Simulation summary

Hf3 S6 Se2 Ta1, free-standing 2D crystal, both in-plane lattice constants changed by +6%
functional: PBE+rVV10L
work function: 5.10 eV

Se2 Te2 V1 W1, free-standing 2D crystal, +6% uniaxial strain along the shortest lattice vector, other dimensions fixed
functional: PBEsol
remark: doubtful
work function: 4.83 eV